RbPb$_2$I$_4$Br (space group I4/mcm) by G0W0@r2SCAN, before the exciton -> calculated band gap by G0W0, before the exciton 3.72 eV
Sr3Ga2Ge4O14 (space group P321) by r²SCAN -> binding energy of a hydrogen-like donor 62.4 meV, orbital radius of a hydrogen-like donor 10.8 Å, static permittivity that screens a point charge 10.8